ScAlWO<sub>6</sub> in P312
functional: r²SCAN
hole effective mass (harmonic mean over directions): 1.796 m_e

LaAlTa<sub>2</sub>O<sub>8</sub> in Cmmm
functional: r²SCAN
hole effective mass (harmonic mean over directions): 2.780 m_e

Li<sub>3</sub>InAl<sub>2</sub>Se<sub>6</sub> in I-4
functional: r²SCAN
hole effective mass (harmonic mean over directions): 0.634 m_e
highest Γ-point phonon frequency of the simulation cell: 399.8 cm-1

Ga<sub>3</sub>Al<sub>4</sub>Sb<sub>7</sub> in R3m
functional: PBEsol
hole effective mass (harmonic mean over directions): 0.093 m_e
polycrystalline shear modulus in the Voigt-Reuss-Hill approximation: 29.97 GPa
polycrystalline Young's modulus (Hill): 75.62 GPa
elastic modulus C<sub>11</sub>: 97.98 GPa
elastic modulus C<sub>12</sub>: 33.00 GPa